Calculations on the second transition state in the aqueous oxidation of the Si-Si bond of Si(OH)3-SiH3 (a cluster model of silicon) by H2O2 with HCl (3 further explicit waters, etchant at 1 mol/L, its parts already together, multistep oxidation; at this point: H transfer) with ωB97M-V/SMD//B3LYP-D4 yield a Wiberg bond index of the Si–Si bond to the leaving group of 0.89, an intrinsic atomic orbital partial charge on the central silicon atom of 1.50 e and an IAO-derived partial atomic charge on the Si being displaced of 0.30 e.
With ωB97M-V/SMD//B3LYP-D4, we obtain for the intermediate in the aqueous cleavage of the Si-Si bond of SiH-Si under the dimer of a nine-atom cage cut from Si(100) and capped with H (a cluster model of silicon) by F⁻ (3 further explicit waters, etchant at 1 mol/L, direct path with no adduct; at this point: with the bond broken and a new group on the center) a Wiberg bond index of the Si–Si bond to the leaving group of 0.05, an intrinsic atomic orbital partial charge on the central silicon atom of 0.69 e, an IAO-derived partial atomic charge on the Si being displaced of -0.26 e and a new-bond Si–F Wiberg index of 0.53.